First-principles data

Crystal & Symmetry & System & Theory & Remark & Result \\
\hline
GaSb3P3As & Pm & - & HSE06 & - & calculated band gap 0.0 eV \\
MnAg2Sn & Fm-3m & on the lattice of MnPd2Sn & LDA & - & electronic DOS in a window of about ±0.2 eV centered on the Fermi energy 0.415 states/eV per atom; avg. Fermi velocity v$_{F}$ 5.977 10⁵ m/s; spin polarization around the Fermi energy -35.95 %; largest on-site spin moment 3.397 Bohr magnetons \\
Ti$_{3}$Pd$_{5}$ & P4/mmm & +1.2% axial strain in the [100] direction & HSE03 & - & electronic DOS in a window of about ±0.2 eV centered on the Fermi energy 0.521 states/eV per atom; E$_{strain}$ 0.320 meV/atom; uniaxial stress σ (positive in tension) 0.611 GPa \\
GeIrSi & Pnma & - & r2SCAN & - & ΔE$_{f}$ -0.3 eV atom⁻¹ \\
manganese aluminum (MnAl) & P4/mmm & -2.25% axial strain in the [001] direction & MACE-MPA-0 (machine-learned potential) & - & volume per atom 13 A^3/atom \\
PbIr$_{2}$S$_{6}$ & P$\bar{3}$1m & - & HSE06 & - & calculated band gap 0.0 eV \\
L12 Fe$_{3}$Ge & - & -1% axial strain in the [001] direction & LDA & - & orbital magnetic moment μ$_{L}$ of the most magnetic species 0.071 Bohr magnetons; E$_{strain}$ 0.349 meV/atom; uniaxial stress σ (positive in tension) -0.813 GPa \\
C7H6N4Se & P-1 & - & optB88-vdW & doubtful & conduction-band effective mass 4.66 m₀ \\